Relaxed structures from a DFT study of interstitial O near the interface of GeO2 on Ge(001)

They can include metastable forms and reference structures, such as a clean host or a free molecule. Learned potentials proposed many of the starting structures, and made any amorphous part.

A periodic cell (Ge124H6O64, charge -2), relaxed in HSE06:
194
Lattice="11.3532 0 0 0 11.3532 0 0.4811 -0.3806 28.5721" pbc="T T T"
H 4.376 9.313 0.069
O 5.034 4.853 0.169
O 5.835 0.546 0.528
O 8.603 8.256 0.844
O 3.168 2.847 0.876
H 11.202 5.434 1.038
Ge 2.036 7.438 1.244
Ge 7.213 1.352 1.283
Ge 1.975 1.655 1.439
Ge 9.783 9.499 1.351
Ge 4.294 4.04 1.548
Ge 10.212 4.371 1.52
Ge 3.872 9.169 1.485
Ge 7.474 7.122 1.665
Ge 2.944 5.656 2.747
Ge 0.22 8.394 2.658
Ge 3.06 11.178 2.703
Ge 8.601 11.202 2.669
Ge 0.191 2.752 2.761
Ge 5.933 2.77 2.827
Ge 5.745 8.355 2.863
Ge 8.766 5.596 3.025
Ge 10.08 1.267 4.098
Ge 4.499 1.25 4.161
Ge 1.565 4.202 4.196
Ge 1.539 9.876 4.154
Ge 7.193 9.859 4.182
Ge 7.279 4.16 4.31
Ge 4.405 6.911 4.282
Ge 10.238 7.046 4.271
Ge 3.035 2.724 5.535
Ge 8.723 2.689 5.612
Ge 2.975 8.423 5.59
Ge 8.691 8.455 5.572
Ge 0.123 11.251 5.594
Ge 5.827 5.537 5.707
Ge 0.216 5.581 5.695
Ge 5.86 11.251 5.671
Ge 1.583 1.329 6.971
Ge 10.117 4.134 7.042
Ge 7.286 7.018 7.011
Ge 4.414 9.816 7.033
Ge 7.299 1.304 7.067
Ge 4.412 4.095 7.072
Ge 1.624 7.001 7.084
Ge 10.081 9.841 7.052
Ge 2.989 -0.096 8.406
Ge 0.196 2.724 8.45
Ge 8.682 5.576 8.419
Ge 8.692 -0.108 8.505
Ge 5.86 2.703 8.474
Ge 3.027 5.556 8.493
Ge 0.158 8.404 8.458
Ge 5.857 8.406 8.451
Ge 7.279 4.166 9.849
Ge 1.604 9.826 9.842
Ge 4.404 1.291 9.862
Ge 10.143 1.31 9.895
Ge 1.593 4.132 9.904
Ge 4.469 6.976 9.896
Ge 10.087 6.971 9.872
Ge 7.254 9.819 9.907
Ge 0.215 -0.137 11.289
Ge 5.785 -0.13 11.295
Ge 3.028 2.712 11.321
Ge 8.717 2.778 11.258
Ge 5.866 5.533 11.311
Ge 11.506 5.557 11.293
Ge 3.034 8.428 11.271
Ge 8.68 8.384 11.313
Ge 7.21 1.382 12.582
Ge 1.641 1.245 12.737
Ge 1.603 6.996 12.65
Ge 7.254 6.956 12.737
Ge 10.151 9.798 12.698
Ge 4.434 4.143 12.759
Ge 10.12 4.146 12.758
Ge 4.394 9.821 12.788
Ge 8.639 -0.049 13.889
Ge 11.582 2.671 14.106
Ge 2.98 5.601 14.108
Ge 0.259 8.38 14.145
Ge 5.854 2.694 14.161
Ge 8.698 5.587 14.174
Ge 5.791 8.339 14.156
Ge 3.007 -0.123 14.297
Ge 7.328 9.838 15.3
Ge 10.062 1.235 15.385
Ge 1.67 4.083 15.511
Ge 7.266 4.145 15.56
Ge 10.217 6.94 15.572
Ge 4.549 1.228 15.697
Ge 4.288 7.014 15.651
Ge 1.587 9.764 15.757
Ge 9.185 8.921 16.554
Ge 10.896 10.745 16.724
Ge 8.927 2.857 16.803
Ge 11.383 5.226 16.901
Ge 5.659 5.428 16.892
Ge 6.051 11.061 16.929
Ge 3.363 2.997 16.975
O 10.094 4.084 17.236
Ge 3 8.427 17.346
O 4.519 4.227 17.522
H 6.973 0.596 17.761
O 6.395 6.472 18.097
O 8.425 8.826 18.15
O 10.754 0.101 18.347
O 8.42 2.152 18.32
H 0.601 5.565 18.255
O 2.526 2.479 18.41
O 2.066 7.404 18.523
Ge 4.788 9.701 18.526
O 4.255 -0.207 19.322
O 10.657 7.445 19.253
O 6.836 4.075 19.567
Ge 9.168 8.318 19.643
O 1.063 9.682 19.589
Ge 0.922 7.954 19.745
O 5.56 8.605 19.651
Ge 8.183 3.005 19.847
Ge 6.334 7.026 19.775
Ge 11.048 10.728 19.904
Ge 2.623 2.939 20.123
O 9.644 3.917 20.14
O 1.065 3.681 20.413
O 3.712 4.268 20.371
O 7.969 7.338 20.394
O 5.295 2.109 20.51
O 9.72 9.742 20.502
Ge 5.441 4.116 20.727
O 5.573 5.968 20.887
Ge 4.264 0.493 20.956
O 11.458 0.646 20.969
O 2.775 1.481 21.041
O 8.013 1.858 21.131
Ge 10.937 3.828 21.283
O 1.164 7.551 21.419
O 3.521 10.407 21.836
O 5.719 0.263 21.991
Ge 6.474 1.901 22.033
O 10.882 5.352 22.105
O 6.066 3.642 22.308
Ge 11.235 1.039 22.647
O 10.707 2.691 22.584
O 5.648 8.477 22.567
Ge 11.716 6.711 22.736
Ge 4.41 9.657 23.102
O 10.101 -0.103 23.259
O 3.39 2.823 23.568
O 10.373 7.538 23.551
O 1.246 0.981 23.741
O 7.633 6.444 23.652
Ge 6.029 7.188 23.688
O 6.984 1.629 23.756
H 3.937 3.539 23.908
O 4.576 6.176 23.899
O 1.625 6.337 23.882
O 3.182 8.696 23.965
O 4.973 10.704 24.416
Ge 9.157 6.718 24.534
Ge 3.134 7.044 24.455
Ge 6.487 0.199 24.565
Ge 2.091 2.256 24.564
O 7.848 10.415 24.616
Ge 9.439 -0.245 24.87
O 1.016 3.593 24.886
O 9.996 5.271 25.093
O 5.938 8.133 25.17
H 9.461 1.054 25.647
O 10.348 9.855 25.691
Ge 11.223 4.356 25.927
O 2.78 1.577 26.025
O 8.671 7.607 25.977
O 3.02 6.838 26.211
O 6.407 0.728 26.271
Ge 7.039 8.011 26.472
O 1.652 10.263 26.484
O 10.401 3.055 26.784
Ge 11.485 9.538 26.928
O 11.768 7.827 27.031
Ge 2.652 0.202 27.061
O 0.811 5.189 27.163
O 6.392 6.64 27.346
Ge 1.71 6.692 27.361
O 6.832 9.448 27.448
O 4.172 10.845 27.541
Ge 5.924 10.964 27.48
O 8.124 4.353 27.692
Ge 9.385 3.242 28.197
Ge 6.966 5.431 28.448
O 1.784 0.709 28.501
O 10.842 9.991 28.502
O 8.67 1.671 28.56

A periodic cell (Ge124H6O64, charge -1, net moment 1 μB), relaxed in HSE06:
194
Lattice="11.3532 0 0 0 11.3532 0 0.4811 -0.3806 28.5721" pbc="T T T"
H 4.365 9.301 0.064
O 5.022 4.859 0.153
O 5.835 0.542 0.566
O 8.589 8.257 0.838
O 3.166 2.843 0.868
H 11.195 5.436 1.027
Ge 2.037 7.431 1.239
Ge 7.223 1.361 1.293
Ge 9.773 9.5 1.327
Ge 1.972 1.655 1.437
Ge 4.29 4.041 1.531
Ge 10.207 4.373 1.508
Ge 3.866 9.165 1.484
Ge 7.463 7.117 1.649
Ge 0.216 8.397 2.638
Ge 2.943 5.655 2.743
Ge 3.06 11.179 2.699
Ge 8.608 11.203 2.666
Ge 0.186 2.757 2.754
Ge 5.93 2.779 2.823
Ge 5.742 8.355 2.856
Ge 8.759 5.598 3.013
Ge 10.08 1.271 4.091
Ge 1.532 9.877 4.14
Ge 4.498 1.254 4.151
Ge 1.561 4.205 4.186
Ge 7.191 9.862 4.17
Ge 7.276 4.166 4.304
Ge 4.403 6.911 4.274
Ge 10.233 7.052 4.252
Ge 3.031 2.728 5.527
Ge 8.719 2.691 5.605
Ge 2.969 8.425 5.579
Ge 8.688 8.457 5.562
Ge 0.122 11.254 5.587
Ge 5.824 5.542 5.703
Ge 0.211 5.588 5.683
Ge 5.859 11.254 5.662
Ge 1.581 1.332 6.961
Ge 10.115 4.139 7.029
Ge 7.284 7.022 7.002
Ge 4.41 9.818 7.017
Ge 10.076 9.844 7.039
Ge 7.296 1.306 7.058
Ge 4.408 4.099 7.062
Ge 1.62 7.004 7.074
Ge 2.985 -0.093 8.399
Ge 0.192 2.727 8.441
Ge 8.681 5.579 8.413
Ge 5.854 8.411 8.442
Ge 8.689 -0.107 8.5
Ge 5.855 2.707 8.468
Ge 3.023 5.56 8.488
Ge 0.153 8.409 8.451
Ge 4.399 1.293 9.85
Ge 7.274 4.171 9.837
Ge 1.598 9.833 9.83
Ge 10.139 1.313 9.884
Ge 1.588 4.134 9.893
Ge 4.466 6.983 9.885
Ge 10.084 6.977 9.86
Ge 7.25 9.821 9.896
Ge 0.21 -0.133 11.291
Ge 5.781 -0.126 11.29
Ge 3.021 2.712 11.318
Ge 8.709 2.779 11.254
Ge 5.866 5.541 11.309
Ge 11.503 5.562 11.289
Ge 3.03 8.437 11.267
Ge 8.675 8.386 11.311
Ge 7.208 1.379 12.575
Ge 1.601 7.005 12.634
Ge 1.64 1.243 12.734
Ge 4.433 4.144 12.742
Ge 10.111 4.15 12.743
Ge 7.254 6.963 12.736
Ge 10.149 9.795 12.691
Ge 4.388 9.833 12.78
Ge 8.631 -0.052 13.901
Ge 11.578 2.683 14.106
Ge 2.976 5.602 14.101
Ge 0.258 8.378 14.145
Ge 5.846 2.691 14.163
Ge 8.699 5.586 14.188
Ge 5.785 8.346 14.16
Ge 3.009 -0.113 14.315
Ge 7.312 9.841 15.312
Ge 10.068 1.236 15.373
Ge 1.676 4.084 15.495
Ge 7.257 4.137 15.552
Ge 10.231 6.932 15.574
Ge 4.277 7.02 15.631
Ge 4.555 1.238 15.713
Ge 1.585 9.763 15.746
Ge 9.175 8.907 16.554
Ge 10.881 10.737 16.723
Ge 8.928 2.851 16.819
Ge 11.405 5.218 16.93
Ge 5.655 5.433 16.905
Ge 3.351 3.009 17.01
Ge 6.045 11.064 16.963
O 10.073 4.112 17.191
Ge 2.989 8.418 17.35
O 4.469 4.288 17.54
H 6.978 0.597 17.787
O 6.391 6.499 18.08
O 8.424 8.799 18.146
O 10.701 0.08 18.336
O 8.444 2.176 18.349
H 0.605 5.519 18.299
O 2.382 2.581 18.365
O 2.044 7.403 18.509
Ge 4.753 9.706 18.541
O 4.128 -0.204 19.266
O 10.653 7.418 19.257
O 6.726 4.013 19.501
Ge 9.162 8.286 19.644
O 1.03 9.681 19.563
Ge 0.912 7.953 19.747
O 5.546 8.62 19.658
Ge 8.155 3.087 19.838
Ge 6.315 7.033 19.772
Ge 11.008 10.714 19.897
O 4.607 2.346 20.021
Ge 2.707 2.946 20.111
O 9.577 4.024 20.176
O 1.023 3.623 20.323
O 7.951 7.322 20.393
O 3.506 4.482 20.501
O 9.694 9.713 20.502
Ge 5.247 4.106 20.585
O 5.567 5.94 20.844
Ge 4.089 0.602 20.858
O 11.355 0.649 20.947
O 2.559 1.467 21.086
O 7.971 1.925 21.118
Ge 10.959 3.844 21.235
O 1.166 7.593 21.426
O 5.62 0.581 21.762
O 3.585 10.418 21.766
O 10.922 5.355 22.097
Ge 6.574 1.967 22.177
O 5.88 3.557 22.164
O 10.675 2.716 22.547
O 5.681 8.476 22.547
Ge 11.203 1.068 22.621
Ge 11.733 6.718 22.731
Ge 4.425 9.65 23.04
O 10.037 -0.046 23.246
O 10.383 7.536 23.549
O 3.408 2.76 23.606
O 7.64 6.441 23.681
Ge 6.051 7.214 23.706
O 1.184 0.959 23.753
O 7.069 1.6 23.815
H 3.772 3.624 23.819
O 4.597 6.21 23.922
O 1.644 6.365 23.886
O 3.212 8.728 23.947
O 5.032 10.77 24.269
Ge 9.179 6.725 24.546
Ge 3.146 7.077 24.456
Ge 6.543 0.165 24.635
Ge 2.065 2.223 24.556
O 7.897 10.4 24.682
Ge 9.504 -0.258 24.888
O 1.017 3.586 24.865
O 10.005 5.276 25.112
O 5.974 8.198 25.164
O 10.45 9.816 25.61
H 9.533 1.005 25.723
Ge 11.239 4.347 25.922
O 2.735 1.527 26.02
O 8.694 7.625 25.986
O 3.024 6.894 26.214
O 6.396 0.712 26.308
Ge 7.06 8.021 26.478
O 1.698 10.173 26.545
O 10.406 3.052 26.78
Ge 11.494 9.495 26.927
Ge 2.643 0.17 27.075
O 0.859 5.158 27.149
O 11.741 7.783 27.081
O 6.396 6.631 27.307
Ge 1.721 6.679 27.36
O 6.848 9.443 27.478
O 4.178 10.835 27.548
Ge 5.925 10.947 27.529
O 8.115 4.344 27.681
Ge 9.381 3.24 28.186
Ge 6.957 5.43 28.426
O 1.776 0.687 28.512
O 10.787 9.99 28.46
O 8.661 1.67 28.552

A periodic cell (Ge124H6O63), relaxed in r2SCAN:
193
Lattice="11.3532 0 0 0 11.3532 0 0.4811 -0.3806 28.5721" pbc="T T T"
O 5.061 4.819 0.121
H 4.422 9.309 0.069
O 5.806 0.617 0.5
O 3.181 2.842 0.831
O 8.602 8.251 0.813
H 11.196 5.439 1.022
Ge 7.219 1.382 1.268
Ge 2.055 7.457 1.258
Ge 9.781 9.496 1.341
Ge 1.999 1.653 1.443
Ge 4.307 4.038 1.519
Ge 10.22 4.372 1.516
Ge 3.902 9.182 1.48
Ge 7.485 7.119 1.673
Ge 2.967 5.657 2.737
Ge 0.232 8.412 2.659
Ge 3.092 11.187 2.71
Ge 8.608 11.213 2.65
Ge 0.209 2.76 2.755
Ge 5.945 2.79 2.827
Ge 5.764 8.363 2.866
Ge 8.787 5.603 3.028
Ge 10.093 1.277 4.088
Ge 4.526 1.264 4.168
Ge 1.584 4.21 4.191
Ge 1.56 9.89 4.155
Ge 7.214 9.871 4.18
Ge 7.296 4.174 4.312
Ge 4.423 6.917 4.28
Ge 10.259 7.056 4.272
Ge 3.055 2.739 5.539
Ge 8.742 2.701 5.611
Ge 2.997 8.434 5.593
Ge 8.716 8.469 5.575
Ge 0.145 11.27 5.591
Ge 0.241 5.593 5.697
Ge 5.849 5.554 5.71
Ge 5.888 11.263 5.675
Ge 1.605 1.344 6.977
Ge 10.14 4.147 7.043
Ge 7.307 7.036 7.017
Ge 4.439 9.83 7.035
Ge 7.324 1.317 7.071
Ge 4.433 4.118 7.074
Ge 1.647 7.015 7.088
Ge 10.104 9.859 7.051
Ge 3.015 -0.081 8.414
Ge 8.704 5.589 8.426
Ge 8.721 -0.089 8.512
Ge 0.221 2.744 8.458
Ge 5.879 2.721 8.472
Ge 3.056 5.583 8.505
Ge 0.186 8.426 8.46
Ge 5.885 8.429 8.462
Ge 4.426 1.318 9.866
Ge 10.175 1.324 9.906
Ge 1.622 4.155 9.909
Ge 7.295 4.18 9.852
Ge 4.497 7.007 9.913
Ge 10.104 7.003 9.867
Ge 1.628 9.843 9.854
Ge 7.276 9.851 9.917
Ge 0.253 -0.12 11.31
Ge 5.808 -0.089 11.308
Ge 3.051 2.735 11.338
Ge 8.728 2.778 11.264
Ge 5.896 5.553 11.322
Ge 11.533 5.588 11.291
Ge 8.711 8.419 11.321
Ge 3.068 8.464 11.303
Ge 7.241 1.393 12.623
Ge 10.12 4.194 12.729
Ge 1.61 7.029 12.661
Ge 7.28 6.993 12.728
Ge 10.188 9.822 12.716
Ge 1.679 1.264 12.764
Ge 4.47 4.153 12.772
Ge 4.413 9.897 12.818
Ge 8.673 -0.041 13.937
Ge 11.558 2.662 14.097
Ge 3.019 5.621 14.131
Ge 5.803 8.378 14.135
Ge 5.915 2.749 14.204
Ge 8.741 5.635 14.171
Ge 0.303 8.415 14.191
Ge 3.034 -0.061 14.4
Ge 7.37 9.798 15.305
Ge 10.065 1.268 15.449
Ge 1.521 4.207 15.413
Ge 7.321 4.226 15.571
Ge 10.263 6.948 15.594
Ge 4.292 7.089 15.628
Ge 4.667 1.288 15.778
Ge 1.595 9.814 15.831
Ge 9.209 8.915 16.624
Ge 8.949 2.936 16.841
Ge 5.706 5.556 16.837
Ge 10.888 10.776 16.807
Ge 6.145 11.036 16.933
Ge 11.405 5.218 17.034
O 4.402 4.485 17.401
Ge 3.003 8.44 17.382
O 10.117 4.107 17.457
H 7.07 0.52 17.814
Ge 4.131 2.747 17.758
O 6.41 6.703 17.987
O 2.422 2.677 18.239
O 8.453 8.802 18.22
O 8.318 2.218 18.304
H 0.728 5.571 18.329
O 10.669 0.109 18.436
Ge 4.806 9.736 18.506
O 2.08 7.416 18.571
O 4.224 -0.138 19.272
O 4.923 2.591 19.321
O 10.662 7.378 19.34
O 6.79 4.331 19.493
O 1.03 9.683 19.628
Ge 6.302 7.109 19.706
Ge 9.164 8.253 19.721
O 5.64 8.757 19.703
Ge 7.928 3.048 19.81
Ge 0.928 7.945 19.802
Ge 2.363 2.967 20.011
Ge 10.988 10.695 19.974
O 0.701 3.441 20.208
Ge 5.139 4.257 20.337
O 9.319 3.887 20.421
O 3.331 4.359 20.429
O 7.915 7.286 20.439
O 5.251 6.062 20.59
O 9.691 9.678 20.606
O 7.454 1.71 20.832
Ge 4.111 0.478 20.931
O 2.666 1.488 20.908
O 11.405 0.617 21.038
Ge 10.775 3.764 21.328
O 1.208 7.569 21.483
O 3.651 10.319 21.754
Ge 6.009 1.797 21.859
O 5.58 3.501 21.888
O 10.927 5.333 22.035
O 5.663 8.342 22.553
Ge 11.184 1.012 22.714
O 10.65 2.67 22.684
Ge 11.732 6.668 22.752
Ge 4.387 9.467 23.07
O 9.989 -0.086 23.292
O 6.674 1.471 23.467
O 3.395 2.629 23.53
O 10.378 7.506 23.546
H 3.782 3.506 23.646
O 7.645 6.361 23.708
O 1.21 0.889 23.785
Ge 6.058 7.127 23.775
O 1.623 6.229 23.909
O 3.126 8.595 23.913
O 4.603 6.111 23.956
O 4.933 10.707 24.181
Ge 6.435 0.139 24.545
Ge 3.123 6.947 24.488
Ge 2.084 2.179 24.58
Ge 9.191 6.685 24.572
O 7.81 10.399 24.606
Ge 9.415 -0.282 24.93
O 1.059 3.563 24.863
O 10.043 5.23 25.073
O 5.963 8.179 25.182
O 10.354 9.787 25.644
H 9.4 0.985 25.758
Ge 11.271 4.321 25.932
O 2.787 1.52 26.04
O 8.697 7.599 25.997
O 6.326 0.747 26.197
O 3.044 6.832 26.24
Ge 7.067 8.028 26.506
O 1.654 10.198 26.47
O 10.424 3.021 26.77
Ge 11.477 9.478 26.913
O 11.742 7.757 26.978
Ge 2.643 0.14 27.074
O 0.869 5.136 27.171
Ge 1.717 6.673 27.392
O 6.386 6.667 27.364
O 6.915 9.511 27.43
O 4.186 10.76 27.468
Ge 5.927 10.984 27.472
O 8.167 4.4 27.638
Ge 9.398 3.257 28.183
O 1.796 0.636 28.527
O 8.636 1.689 28.499
Ge 6.986 5.431 28.45
O 10.819 9.972 28.466
